Formula	Case	Method	Remark	Result
Os/CdSe (10-10) Schottky contact	-	r2SCAN with HSE06 band edges	this method failed a lab check: a barrier's change between two contacts on one III–V crystal; this method failed a lab check: a barrier's change between two nitrides or other such compounds on Si or Ge	electron barrier height -0.45 eV; hole barrier height 1.87 eV
Te substituting for Si at the sevenfold-coordinated CoSi2(001)/Si(001) interface	1.69×10¹⁴ per cm²	DFT (r2SCAN)	the contact is strongly strained; a lone dopant may differ; an idealized interface; this method failed its lab check	interface segregation energy E_seg with respect to bulk Si -1.08 eV; ΔE_seg (CoSi2 bulk → interface) -1.16 eV
Fm-3m YN (100)/Fm-3m HfO2 (110) heterojunction	-	r2SCAN+rVV10 with HSE06 band edges	-	VBM of YN relative to HfO2 1.94 eV; CBM of YN relative to HfO2 -2.42 eV
Cmc21 Rb2Se3(110) on Amm2 La4O4Se3(100)	-	r2SCAN+rVV10	-	work of separation 0.32 J m⁻²; shortest distance across the interface 2.62 Å; interfacial dipole -0.18 eV
AgTaO3/BaTiO3 heterojunction, strained to AgTaO3 (001)	-	a dielectric-dependent hybrid with spin–orbit coupling	-	VBM of AgTaO3 relative to BaTiO3 0.253 eV; theoretical band gap E_g of AgTaO3 3.324 eV; theoretical band gap E_g of BaTiO3 3.197 eV
P6_322 SrTa4O11 (10-12) covered by P6_3/mmc Mg (0001)	-	r2SCAN+rVV10	-	shortest distance across the interface 1.97 Å; interfacial dipole -0.21 eV
ZrGa/3C-SiC (100) Schottky contact	-	r2SCAN with HSE06 band edges	this method failed its lab check	electron barrier height 0.52 eV; hole barrier height 1.70 eV
R3m BaTiO3 (11-20) covered by P4_2/nmc HfO2 (100)	-	r2SCAN+rVV10	-	work of separation 1.72 J m⁻²; shortest distance across the interface 1.97 Å; interfacial dipole 0.31 eV